O3S2Sc4Se (C2) / DFT (r2SCAN) / formation enthalpy: -2.72 eV/atom
MoO6W (Pc), Ta_W, 1 in 4 / DFT-LDA (remark: doubtful) / cell spin magnetic moment: 0.410 Bohr magnetons / largest atomic spin magnetic moment: 0.040 Bohr magnetons